Calculations on the 8-formula-unit BaTiO3 perovskite supercell with 5 Zr substituted for Ti (one special quasirandom structure, stress-free) with r2SCAN+rVV10 (remark: not checked against measurements) yield an excess energy over a mechanical mixture of 0.375 perovskite BaTiO3 and 0.625 perovskite BaZrO3 of 34.1 meV per formula unit.